Calculated properties

HgAl2S4 in I-4, (100)-oriented surface by r²SCAN -> E_surf 0.54 J/m^2